First-principles data

DFT-HSE06 gives monoclinic HgCd₂ZnMg₂Te₆ (Cm) an energy of mixing from Mg3Cd2HgTe6 and Zn3Cd2HgTe6 in the Cm structure of 3.092 meV/atom.